YTi2AlC (P4/mmm) / LDA (remark: doubtful: the cell and its end members may not have kept one structure) / energy relative to the composition-weighted average of Y3AlC and Ti3AlC in their Pm-3m forms: 142.5 meV per atom